Simulation summary

| formula | space group | system | functional | remark | surface energy γ [J/m²] |
|---|---|---|---|---|---|
| Mg$_2$CdZnSe$_4$(0 1 0) | Cm, No. 8 | 10.4 Å slab | MACE-MPA-0 (machine-learned potential) | - | 0.32 |
| Ru$_5$Ir(10-10) | P-62m, No. 189 | 16.2 Å slab | DFT (PBEsol) | - | 3.91 |
| hexagonal Gd2O2S | P-3m1 | (10-11) surface, 11.8 Å film | DFT (PBEsol) | - | 1.65 |
| Au$_3$Ag$_7$(1 0 0) | C2/m, No. 12 | 14.4 Å slab | DFT-LDA | doubtful: it includes the strain energy of another functional's geometry | 1.66 |